Relaxed structures from a DFT study of As on Sn's site in Zn2SnO4 (P4122)

They can include metastable forms and reference structures, such as a clean host or a free molecule. Learned potentials proposed many of the starting structures, and made any amorphous part.

A periodic cell (AsO64Sn15Zn32, charge -1), relaxed in HSE06:
112
Lattice="6.133 6.133 -8.6148 6.133 -6.133 -8.6148 -6.133 6.133 -8.6148" pbc="T T T"
Zn 4.759 6.142 -23.696
O 4.557 3.202 -21.638
O 4.567 6.055 -21.591
Sn 3.074 4.684 -21.523
Zn 6.146 4.753 -21.542
O 7.73 3.196 -21.449
O 2.954 4.542 -19.467
O 6.231 4.575 -19.465
O 6.21 1.573 -19.356
Sn 7.577 3.069 -19.386
O 9.06 1.574 -19.297
O 2.94 7.721 -19.295
Zn 4.619 4.574 -18.289
O 1.309 3.053 -17.351
O 1.674 0.049 -17.271
O 7.69 0.093 -17.281
As 3.074 1.253 -17.252
O 7.76 2.944 -17.336
O 1.573 6.227 -17.287
O 1.593 9.069 -17.331
O 4.467 0.051 -17.222
O 10.722 0.091 -17.187
Zn 0.049 1.447 -17.223
Zn 6.095 1.448 -17.243
Sn 9.207 1.443 -17.232
O 4.57 6.23 -17.182
Sn 3.071 7.577 -17.235
O 4.829 3.051 -17.121
Zn 1.527 4.573 -16.177
Zn 7.66 4.569 -16.152
Zn 1.574 10.685 -16.135
O 9.351 1.573 -15.17
O 3.205 7.722 -15.176
O 3.273 1.512 -15.069
O -0.063 1.573 -15.112
O 6.081 1.554 -15.119
Sn -1.432 3.067 -15.084
Sn 4.682 3.05 -15.125
Zn -1.388 6.138 -15.077
Zn 4.761 6.124 -15.085
O -0.069 7.715 -15.132
Sn -1.439 9.205 -15.081
O 3.208 -1.596 -14.971
O 6.05 -1.558 -15.036
O 9.338 -1.584 -14.982
Zn 4.742 0.029 -15.033
O 3.19 4.543 -14.998
O -0.088 4.575 -15.003
O 6.066 4.568 -14.992
O -0.065 10.695 -15.036
Zn 7.695 1.546 -14.009
Zn 1.601 1.551 -14.019
Zn 1.559 7.684 -14
O 4.552 -2.942 -13.022
O -1.585 3.195 -13.02
O 4.557 3.212 -13.024
O -1.578 6.056 -12.978
O 4.549 6.064 -12.984
Sn 3.079 -1.448 -12.912
Zn 6.151 -1.395 -12.92
O 1.588 -0.077 -12.872
O 4.576 -0.092 -12.936
O 7.728 -0.071 -12.872
Sn 3.069 4.685 -12.941
Zn 6.124 4.734 -12.936
Zn 0 4.755 -12.925
O 1.578 6.059 -12.877
O 7.725 -2.928 -12.823
O 1.586 3.205 -12.829
O 7.725 3.19 -12.835
Zn -1.547 1.55 -11.854
Zn 4.583 1.564 -11.867
Zn -1.583 7.682 -11.832
Zn 4.582 7.681 -11.847
O 2.943 -1.59 -10.861
O 6.208 -1.561 -10.865
O -3.199 4.533 -10.886
O 2.938 4.554 -10.867
Zn 1.398 0.005 -10.777
Zn 7.516 -0.008 -10.769
Sn 1.452 3.073 -10.774
Sn 7.579 3.065 -10.779
O 0.077 4.561 -10.82
O 6.224 4.57 -10.821
Zn 1.389 6.14 -10.772
O 6.2 -4.577 -10.74
Sn 7.59 -3.075 -10.729
O 0.081 1.583 -10.722
O 2.934 1.59 -10.677
O 6.208 1.582 -10.726
O -3.248 7.642 -10.742
Zn 4.615 -1.562 -9.701
Zn -1.564 4.547 -9.727
Zn 4.594 4.597 -9.7
O 1.579 0.078 -8.667
O 1.593 2.942 -8.711
O 4.565 0.08 -8.572
Zn 0.009 1.389 -8.618
Sn 3.071 1.445 -8.62
Zn 6.135 1.389 -8.622
O 4.518 -3.187 -8.519
O -1.583 2.936 -8.525
O 4.551 2.94 -8.528
Zn 1.549 4.6 -7.539
O 3.208 1.588 -6.561
O -0.065 1.584 -6.515
Sn -1.437 3.069 -6.462
O 3.201 -1.59 -6.378
Zn 1.558 1.562 -5.374
Sn 3.065 -1.449 -4.328
O 1.569 -0.089 -4.296
Zn 1.391 0.021 -2.206

A periodic cell (AsO64Sn15Zn32, net moment 1 μB), relaxed in HSE06 with forces of up to 0.18 eV/Å left:
112
Lattice="6.133 6.133 -8.6148 6.133 -6.133 -8.6148 -6.133 6.133 -8.6148" pbc="T T T"
Zn 4.74 6.137 -23.692
O 4.551 3.196 -21.628
O 4.559 6.057 -21.589
O 7.726 3.202 -21.451
Sn 3.07 4.687 -21.533
Zn 6.136 4.756 -21.54
Zn 4.575 7.683 -20.463
O 2.939 4.538 -19.471
Sn 7.577 3.07 -19.388
O 6.215 4.565 -19.444
O 6.214 1.573 -19.341
O 9.067 1.585 -19.294
O 2.925 7.724 -19.292
O 2.938 1.542 -19.218
Zn 4.59 4.569 -18.301
O 7.687 0.088 -17.282
O 1.535 2.931 -17.309
O 7.727 2.939 -17.33
O 1.57 6.215 -17.282
O 1.591 9.078 -17.324
O 1.69 0.127 -17.249
O 4.439 0.129 -17.222
O 10.712 0.088 -17.184
As 3.066 1.345 -17.238
Zn 0.026 1.425 -17.217
Zn 6.107 1.424 -17.247
Sn 9.199 1.442 -17.233
O 4.593 2.928 -17.158
O 4.561 6.213 -17.184
Sn 3.066 7.574 -17.232
Zn 1.54 4.57 -16.166
Zn 7.677 4.582 -16.159
O 3.196 1.539 -15.245
O 9.331 1.584 -15.171
O 3.207 7.723 -15.173
Zn 4.731 0.008 -15.063
O -0.081 1.573 -15.124
O 6.044 1.56 -15.138
Sn -1.445 3.07 -15.077
Sn 4.676 3.061 -15.118
Zn -1.392 6.138 -15.075
Zn 4.749 6.131 -15.083
O -0.072 7.71 -15.128
Sn -1.435 9.204 -15.078
O 3.215 -1.585 -14.981
O 9.336 -1.586 -14.983
O 3.192 4.538 -14.996
O -0.084 4.566 -15.021
O 6.051 4.556 -15.032
O -0.067 10.699 -15.038
Zn 1.558 1.549 -14.024
Zn 7.672 1.545 -14.009
Zn 1.556 7.683 -14.002
O 4.555 -2.936 -13.015
O 4.562 -0.074 -12.968
O -1.596 3.202 -13.015
O 4.532 3.187 -13.044
O -1.583 6.062 -12.967
O 4.558 6.052 -12.979
Sn 3.073 -1.442 -12.92
Zn 6.134 -1.392 -12.915
O 1.581 -0.071 -12.883
O 7.706 -0.081 -12.873
Sn 3.063 4.685 -12.935
Zn 6.129 4.739 -12.935
Zn -0.005 4.755 -12.925
O 1.573 6.056 -12.876
O 7.735 -2.946 -12.807
O 1.58 3.197 -12.837
O 7.707 3.197 -12.836
Zn 4.572 1.557 -11.85
Zn -1.557 7.682 -11.827
O 2.935 -1.584 -10.864
O -3.217 4.548 -10.871
O 2.927 4.547 -10.869
O 6.211 -1.575 -10.821
Zn 1.389 0.006 -10.775
Zn 7.514 -0.002 -10.768
Sn 1.434 3.069 -10.773
Sn 7.563 3.066 -10.773
O 0.065 4.566 -10.814
O 6.213 4.571 -10.811
Zn 1.393 6.136 -10.773
O 6.22 -4.574 -10.714
Sn 7.583 -3.069 -10.732
O 0.07 1.576 -10.722
O 2.925 1.59 -10.678
O 6.199 1.576 -10.72
Zn 4.586 -1.551 -9.692
Zn -1.577 4.573 -9.717
Zn 4.577 4.59 -9.693
O 1.574 0.079 -8.669
O 1.586 2.938 -8.712
O 4.557 0.078 -8.566
Zn 0.001 1.383 -8.62
Sn 3.066 1.446 -8.618
Zn 6.13 1.383 -8.615
O 4.537 -3.194 -8.521
O -1.592 2.946 -8.527
O 4.545 2.939 -8.525
Zn -4.558 4.574 -7.521
Zn 1.554 4.59 -7.543
O 3.207 1.59 -6.557
O -0.068 1.577 -6.517
Sn -1.433 3.067 -6.463
O 3.195 -1.585 -6.372
O -0.082 4.573 -6.425
Zn 1.558 1.556 -5.385
Sn 3.058 -1.443 -4.318
O 1.57 -0.074 -4.267
Zn -1.541 1.545 -3.228
Zn 1.397 0.007 -2.172

A periodic cell (AsO64Sn15Zn32, charge +1), relaxed in DD-RSH-CAM with forces of up to 0.18 eV/Å left:
112
Lattice="6.133 6.133 -8.6148 6.133 -6.133 -8.6148 -6.133 6.133 -8.6148" pbc="T T T"
Zn 4.719 6.128 -23.69
O 4.546 3.192 -21.636
O 4.551 6.035 -21.585
Zn 6.137 4.739 -21.541
O 7.732 3.205 -21.436
Zn 4.579 7.679 -20.463
O 2.933 4.529 -19.488
Sn 7.599 3.068 -19.386
O 6.225 4.546 -19.426
O 6.24 1.577 -19.326
O 9.08 1.593 -19.281
O 2.921 7.731 -19.28
O 2.999 1.585 -19.078
Zn 4.573 4.595 -18.331
O 7.697 0.094 -17.28
Zn 6.118 1.398 -17.252
O 1.743 2.833 -17.293
O 7.716 2.926 -17.337
O 1.584 6.221 -17.277
O 1.601 9.092 -17.335
O 10.701 0.094 -17.186
O 1.758 0.245 -17.235
O 4.375 0.243 -17.231
Zn 0.013 1.399 -17.212
Sn 9.199 1.448 -17.233
As 3.068 1.488 -17.229
O 4.391 2.836 -17.174
O 4.547 6.221 -17.188
Sn 3.066 7.595 -17.232
Zn 1.558 4.594 -16.135
O 3.133 1.583 -15.382
O 5.996 1.569 -15.163
O 9.319 1.593 -15.185
O 3.211 7.731 -15.184
Zn 4.702 -0.006 -15.092
O -0.108 1.577 -15.139
Sn -1.467 3.069 -15.077
Sn 4.645 3.058 -15.112
O 6.016 4.529 -15.069
Zn -1.398 6.137 -15.078
Zn 4.739 6.135 -15.081
O -0.085 7.711 -15.125
Sn -1.44 9.199 -15.08
O 3.221 -1.578 -14.975
O 9.339 -1.598 -14.972
O -0.093 4.547 -15.039
O 3.198 4.53 -14.981
O -0.078 10.698 -15.049
Zn 1.51 1.545 -14.018
Zn 7.654 1.541 -14.011
Zn 1.554 7.679 -14.001
O 4.513 3.166 -13.066
O 4.56 -2.928 -13.025
O 4.549 -0.083 -12.989
O -1.601 3.205 -13.028
O -1.588 6.047 -12.957
O 4.562 6.027 -12.973
Sn 3.072 -1.453 -12.921
Sn 9.201 -1.46 -12.928
Zn 6.129 -1.402 -12.917
O 1.587 -0.087 -12.892
O 7.703 -0.106 -12.878
Zn -0.006 4.739 -12.924
Sn 3.066 4.67 -12.927
Zn 6.135 4.73 -12.933
O 1.582 6.034 -12.88
O 7.754 -2.965 -12.784
O 1.586 3.194 -12.828
O 7.705 3.205 -12.825
Zn 4.573 1.542 -11.839
Zn -1.512 7.677 -11.83
O 2.936 -1.587 -10.876
O 2.926 4.535 -10.881
O -3.222 4.555 -10.876
O 6.248 -1.603 -10.782
Zn 1.397 0.004 -10.772
Zn 7.526 0.002 -10.769
Sn 1.439 3.066 -10.771
Sn 7.572 3.065 -10.771
O 0.077 4.564 -10.802
O 6.233 4.572 -10.798
Zn 1.413 6.128 -10.775
O 6.269 -4.565 -10.687
Sn 7.616 -3.076 -10.738
O 0.084 1.577 -10.724
O 2.923 1.594 -10.666
O 6.218 1.577 -10.719
Zn 4.583 -1.545 -9.683
Zn -1.585 4.605 -9.709
Zn 4.577 4.578 -9.69
O 1.58 0.093 -8.668
O 1.59 2.93 -8.723
O 4.552 0.092 -8.567
Zn 0.002 1.393 -8.621
Zn 6.13 1.393 -8.613
Sn 3.067 1.455 -8.617
O 4.549 -3.207 -8.512
O 4.542 2.931 -8.512
O -1.602 2.959 -8.515
Zn 1.549 -1.545 -7.553
Zn -4.549 4.606 -7.527
Zn 1.554 4.578 -7.546
O 3.209 1.594 -6.567
O -0.086 1.578 -6.516
Sn -1.441 3.066 -6.463
O 3.195 -1.588 -6.36
O -0.102 4.573 -6.438
Zn 1.559 1.543 -5.395
Sn 3.061 -1.453 -4.316
O 1.583 -0.083 -4.247
Zn -1.522 1.541 -3.225
Zn 1.428 -0.007 -2.143

A periodic cell (AsO64Sn15Zn32, charge -1), relaxed in DD-RSH-CAM with forces of up to 0.12 eV/Å left:
112
Lattice="6.133 6.133 -8.6148 6.133 -6.133 -8.6148 -6.133 6.133 -8.6148" pbc="T T T"
Zn 4.748 6.145 -23.693
O 4.55 3.196 -21.648
O 4.562 6.036 -21.588
Sn 3.079 4.67 -21.526
Zn 6.145 4.739 -21.541
O 7.738 3.193 -21.435
O 2.959 4.527 -19.479
O 6.25 4.57 -19.464
O 6.222 1.579 -19.355
Sn 7.589 3.066 -19.383
O 9.063 1.581 -19.29
O 2.942 7.73 -19.283
Zn 4.633 4.583 -18.281
O 1.269 3.089 -17.375
O 1.702 0.065 -17.27
O 7.688 0.114 -17.281
As 3.071 1.231 -17.263
O 7.774 2.942 -17.348
O 1.581 6.256 -17.289
O 1.6 9.074 -17.344
O 4.438 0.072 -17.238
O 10.724 0.117 -17.188
Zn 0.044 1.484 -17.228
Zn 6.104 1.486 -17.239
Sn 9.203 1.451 -17.236
O 4.564 6.254 -17.181
Sn 3.073 7.593 -17.233
O 4.872 3.084 -17.095
Zn 1.515 4.585 -16.185
Zn 7.643 4.571 -16.154
Zn 1.569 10.681 -16.128
O 9.35 1.579 -15.18
O 3.2 7.732 -15.186
O 3.289 1.514 -15.059
O -0.074 1.579 -15.115
O 6.061 1.561 -15.117
Sn -1.442 3.067 -15.084
Sn 4.67 3.056 -15.122
Zn -1.402 6.135 -15.078
Zn 4.748 6.122 -15.084
O -0.09 7.721 -15.129
Sn -1.452 9.204 -15.08
O 3.206 -1.603 -14.96
O 9.338 -1.59 -14.974
Zn 4.729 0.036 -15.012
O 3.184 4.534 -14.988
O -0.105 4.572 -15.004
O 6.05 4.565 -14.976
O -0.084 10.688 -15.037
Zn 1.605 1.54 -14.017
Zn 7.686 1.535 -14.009
Zn 1.551 7.676 -13.997
O 4.542 -2.946 -13.034
O -1.594 3.193 -13.034
O 4.548 3.216 -13.035
O -1.587 6.034 -12.976
O 4.542 6.044 -12.981
Sn 3.081 -1.46 -12.91
Zn 6.152 -1.411 -12.921
O 1.594 -0.101 -12.873
O 4.571 -0.114 -12.93
O 7.737 -0.094 -12.874
Zn 0 4.739 -12.929
Sn 3.068 4.674 -12.941
Zn 6.124 4.72 -12.936
O 1.581 6.037 -12.879
O 7.737 -2.931 -12.808
O 1.594 3.203 -12.816
O 7.734 3.184 -12.824
Zn -1.539 1.543 -11.856
Zn 4.592 1.559 -11.872
Zn 4.59 7.671 -11.85
Zn -1.583 7.669 -11.833
O 2.949 -1.604 -10.869
O 6.223 -1.564 -10.879
O -3.196 4.526 -10.897
O 2.937 4.545 -10.878
Zn 1.412 0.002 -10.776
Zn 7.527 -0.01 -10.77
Sn 1.463 3.071 -10.772
Sn 7.591 3.066 -10.782
O 0.097 4.555 -10.82
O 6.241 4.565 -10.815
Zn 1.399 6.144 -10.774
O 6.22 -4.571 -10.745
Sn 7.597 -3.069 -10.728
O 0.1 1.587 -10.723
O 2.941 1.595 -10.668
O 6.227 1.589 -10.726
O -3.258 7.634 -10.731
Zn 4.631 -1.562 -9.698
Zn -1.557 4.542 -9.736
Zn 4.598 4.608 -9.698
O 1.583 0.097 -8.664
O 1.601 2.94 -8.721
O 4.561 0.096 -8.574
Zn 0.008 1.405 -8.617
Zn 6.134 1.405 -8.622
Sn 3.072 1.453 -8.618
O 4.505 -3.193 -8.505
O -1.59 2.942 -8.513
O 4.542 2.942 -8.516
Zn 1.542 4.607 -7.541
O 3.204 1.595 -6.57
O -0.084 1.591 -6.513
Sn -1.45 3.068 -6.463
O 3.195 -1.603 -6.37
O -0.105 4.572 -6.426
Zn 1.549 1.556 -5.371
Sn 3.062 -1.465 -4.33
O 1.577 -0.11 -4.301
Zn 1.398 0.023 -2.228

A periodic cell (AsO64Sn15Zn32, net moment 1 μB), relaxed in DD-RSH-CAM with forces of up to 0.15 eV/Å left:
112
Lattice="6.133 6.133 -8.6148 6.133 -6.133 -8.6148 -6.133 6.133 -8.6148" pbc="T T T"
Zn 4.728 6.136 -23.692
O 4.541 3.194 -21.637
O 4.551 6.032 -21.585
Sn 3.066 4.671 -21.519
Zn 6.138 4.739 -21.536
O 7.737 3.199 -21.44
Zn 4.583 7.673 -20.467
O 2.947 4.528 -19.471
Sn 7.596 3.072 -19.391
O 6.242 4.561 -19.448
O 6.236 1.58 -19.345
O 9.071 1.59 -19.285
O 2.928 7.735 -19.281
O 2.93 1.523 -19.187
Zn 4.611 4.577 -18.291
O 7.69 0.109 -17.28
O 7.745 2.94 -17.347
O 1.455 2.971 -17.326
O 1.574 6.241 -17.282
O 1.597 9.08 -17.335
O 1.709 0.137 -17.232
O 4.423 0.137 -17.237
O 10.709 0.109 -17.185
As 3.067 1.282 -17.236
Sn 9.199 1.45 -17.233
Zn 0.019 1.472 -17.218
Zn 6.114 1.472 -17.247
O 4.557 6.242 -17.184
Sn 3.065 7.589 -17.233
O 4.673 2.968 -17.142
Zn 1.52 4.577 -16.175
Zn 7.666 4.589 -16.162
Zn 1.569 10.687 -16.114
O 3.203 1.522 -15.273
O 9.327 1.591 -15.182
O 3.203 7.736 -15.185
O -0.104 1.58 -15.121
O 6.027 1.567 -15.131
Sn -1.464 3.072 -15.074
Sn 4.663 3.067 -15.137
Zn -1.404 6.138 -15.075
Zn 4.741 6.133 -15.085
O -0.092 7.717 -15.124
Sn -1.454 9.199 -15.074
O 3.215 -1.59 -14.966
O 9.333 -1.597 -14.962
Zn 4.734 0.015 -15.04
O 3.184 4.528 -14.993
O -0.111 4.562 -15.016
O 6.037 4.554 -15.024
O -0.089 10.69 -15.033
Zn 1.549 1.54 -14.032
Zn 7.666 1.538 -14.004
Zn 1.548 7.673 -13.999
O 4.518 3.182 -13.071
O 4.548 -2.931 -13.033
O 4.557 -0.095 -12.965
O -1.605 3.2 -13.026
O -1.593 6.045 -12.96
O 4.55 6.033 -12.98
Sn 3.072 -1.453 -12.914
Zn 6.139 -1.414 -12.905
O 1.59 -0.088 -12.89
O 7.714 -0.1 -12.871
Zn -0.007 4.74 -12.93
Sn 3.063 4.672 -12.944
Zn 6.125 4.719 -12.946
O 1.58 6.034 -12.881
O 7.745 -2.954 -12.781
O 1.59 3.195 -12.829
O 7.716 3.202 -12.818
Zn 4.58 1.555 -11.858
Zn -1.548 7.673 -11.82
O 2.941 -1.591 -10.875
O -3.217 4.543 -10.884
O 2.932 4.537 -10.887
O 6.225 -1.577 -10.828
Zn 1.402 0.006 -10.777
Zn 7.522 0 -10.767
Sn 1.452 3.067 -10.778
Sn 7.577 3.066 -10.77
O 0.088 4.557 -10.818
O 6.231 4.567 -10.811
Zn 1.404 6.135 -10.773
O 6.238 -4.565 -10.72
Sn 7.601 -3.063 -10.716
O 0.09 1.585 -10.726
O 2.931 1.598 -10.668
O 6.216 1.588 -10.724
Zn 4.598 -1.544 -9.688
Zn -1.571 4.554 -9.738
Zn 4.585 4.596 -9.691
O 1.581 0.098 -8.67
O 1.593 2.939 -8.727
O 4.551 0.099 -8.567
Zn 0.003 1.403 -8.622
Zn 6.128 1.403 -8.616
Sn 3.065 1.458 -8.618
O 4.519 -3.192 -8.504
O -1.6 2.947 -8.516
O 4.538 2.939 -8.509
Zn 1.546 4.596 -7.545
O 3.2 1.598 -6.569
O -0.086 1.587 -6.513
Sn -1.445 3.067 -6.466
O 3.189 -1.591 -6.361
O -0.1 4.567 -6.425
Zn 1.55 1.553 -5.379
Sn 3.06 -1.453 -4.321
O 1.574 -0.095 -4.271
Zn -1.535 1.538 -3.233
Zn 1.395 0.013 -2.195
